| Compound | Space group | System | Method | Remark | Isotropic ¹⁷O hyperfine coupling a [MHz] | Axial ¹⁷O hyperfine coupling b (A∥ = a + 2b) [MHz] |
|---|---|---|---|---|---|---|
| monoclinic HfO2 | P21/c | Ag on Hf's site, charge -2, spin 1/2, about C1 symmetry, nucleus: O with 3 Hf at 2.13 to 2.19 Å and 1 Ag at 2.23 Å, 2.23 Å from the atom with the most spin | r2SCAN on HSE06 geometries | in a test radical the isotropic part was over 25% off the all-electron value | -52.1 | -19.8 |